HSE06 hybrid DFT predicts that monoclinic YS2 in P2_1/c has a volume of 20.0 Å³ per atom.